crystal & symmetry & system & functional & calculated smallest direct gap [eV] \\
\hline
In₂STe₂ & #44 & (100) surface plane, 4.4 Å thin film & rev-vdW-DF2 & 1.586 \\
YScCS & #160 & - & HSE06 & 0.965 \\
strontium ruthenium hydride (Sr₂RuH₆) & #225 & (110) surface plane, 10.6 Å thin film & r²SCAN & 2.246 \\
Cs₂CaClI₃ & #71 & - & SG4 & 4.113 \\